1. monoclinic VCeO₄F (space group C2/m): r²SCAN occupation n_5d per Ce atom 1.3, mean energy of the filled cerium 5d states measured from the valence band edge -3.21 eV, occupation n_4f per Ce atom 0.8, mean energy of the filled cerium 4f states measured from the valence band edge -1.84 eV, occupation n_3d per V atom 2.9, mean energy of the filled vanadium 3d states measured from the valence band edge -3.03 eV
2. hexagonal yttrium oxycyanamide (space group P6₃/mmc): GW (G0W0 from r2SCAN) calculated Eg 5.9 eV
3. WFe2 (space group Fd-3m): r²SCAN CIE L* 81, CIE 1976 a* coordinate -1, color parameter b* 1, CIELAB chroma 2
4. monoclinic V₄CrCuO₁₂ (space group C2): r2SCAN+U shifted to the HSE06 gap calculated onset energy in excess of the band gap Eg 0.09 eV, threshold energy for direct absorption of 10 per micrometer 1.64 eV, absorption coefficient at 589 nm from direct transitions 16 per μm, η_max of an ideal 0.5 μm thick solar cell (direct transitions only) 29.6 %
5. Ti2Sn3O10 (space group Cmm2): r2SCAN shifted to the HSE06 gap na(589 nm) 2.15, nb(589 nm) 2.12, refractive index along the c axis at 589 nm 2.26
6. monoclinic C₄H₁₈Cl₃GdN₆O₈ (space group C2/c): r2SCAN + SOC spin contribution to the magnetization 0.20 T
7. tetragonal PdNi₉Sb₂ (space group P4/mmm): r²SCAN magnetization 0.18 T, spin polarization of the density of states at the Fermi level -63 %
8. hexagonal ZnMgY (space group P6₃/mmc): r²SCAN Bader volume averaged over Y sites 18.3 Å³, Bader volume averaged over Mg sites 11.3 Å³, Bader volume averaged over Zn sites 37.2 Å³
9. tetragonal Pt₂La₂Te (space group P4/mbm): r2SCAN+rVV10 hyperbolic bandwidth 0.00 eV, mean imaginary part of the interband dielectric function from 800 to 2500 nm 25
10. rhombohedral Co₈Mg₃Y (space group R3m): r²SCAN occupation n_4d per Y atom 2.7, centroid of the occupied Y 4d PDOS (EF = 0) -2.57 eV, occupation n_3d per Co atom 7.8, centroid of the occupied Co 3d PDOS (EF = 0) -2.63 eV
11. monoclinic SnCuLaS₃ (space group P2₁/m): r²SCAN average partial charge on lanthanum by Bader partitioning 1.86 e, average partial charge on copper by Bader partitioning 0.44 e, average partial charge on tin by Bader partitioning 1.14 e, average partial charge on sulfur by Bader partitioning -1.15 e
12. tetragonal SrCoCmO₄ (space group I4mm): r2SCAN+U shifted to the HSE06 gap n(0) 2.26, ion-clamped dielectric constant 5.11, index of refraction at 589 nm 2.37, double refraction at long wavelengths 0.040, refractive-index anisotropy at 589 nm 0.021, threshold energy for direct absorption of 1 per micrometer 3.02 eV
13. Ce2RuZn4 (space group P4/nmm): r²SCAN formation energy per atom -0.4 eV/atom
14. hexagonal InRuLa₃ (space group P6₃/mmc): r²SCAN absolute value of the nuclear quadrupole coupling constant of ruthenium 183 MHz, Ru NQR frequency ν_NQR (highest line) 54.8 MHz, principal component of the electric field gradient at the indium site -3.79 ×10²¹ V/m², ηQ(In) 0.00, absolute value of the nuclear quadrupole coupling constant of indium 70.7 MHz, In NQR frequency ν_NQR (highest line) 11.8 MHz
15. monoclinic Ga₄Y₂Sr₆O₁₅ (space group C2): r²SCAN bulk modulus 92.8 GPa
16. orthorhombic HfScGe₄ (space group Amm2): r²SCAN C44 73.4 GPa, C55 83.2 GPa, C66 98.5 GPa
17. monoclinic Ga₃PtCa₂ (space group Cm): r²SCAN ħω_p 3.98 eV, Fermi-surface rms average of vF 6.37 ×10⁵ m/s, ρλ 21.4 ×10⁻¹⁶ Ω m², ωp,min 2.87 eV, largest principal plasma frequency 4.59 eV, electrical resistivity times electron mean free path (ρ·λ) for transport along the best axis 15.5 ×10⁻¹⁶ Ω m²
18. HfVAl2 (space group P4/mmm): r²SCAN CIE L* 78, CIE 1976 a* coordinate 1, color parameter b* 2, CIELAB chroma 2
19. tetragonal Zn₅Ni₄Ti (space group P4/mmm): r²SCAN principal component of the electric field gradient at the titanium site 2.06 ×10²¹ V/m², ηQ(Ti) 0.00, absolute value of the nuclear quadrupole coupling constant of titanium 12.3 MHz, Ti NQR frequency ν_NQR (highest line) 2.63 MHz
20. hexagonal NiSrAs (space group P6₃/mmc): r²SCAN magnetic moment per atom 0.1 μB per atom
21. hexagonal Pd₂La₂GeP (space group P6̄m2): r²SCAN average partial charge on lanthanum by Bader partitioning 1.65 e, average partial charge on palladium by Bader partitioning -0.75 e, average partial charge on germanium by Bader partitioning -0.71 e, average partial charge on phosphorus by Bader partitioning -1.07 e
22. CaAgIn (space group P-62m): r²SCAN wavelength of the reflectance dip 740 nm, R_min at the reflectivity dip 67 %
23. tetragonal NiCoNbB₂ (space group I4̄m2): r²SCAN magnetic moment per atom 0.0 μB per atom
24. rhombohedral Ru₄Am₃BiO₁₄ (space group R3̄m): r²SCAN on-site magnetic moment m_Am 5.22 Bohr magnetons